{"formula": "BaAg2", "sg": "Cmmm, orthorhombic", "xc": "PBEsol", "formation energy per atom [eV per atom]": -0.2}
{"formula": "CoPtO4", "sg": "I41md, tetragonal", "case": "ferromagnetic order", "xc": "rMS-RPBEl", "remark": "doubtful: it includes the strain energy of another functional's geometry", "formation energy per atom [eV per atom]": -0.5}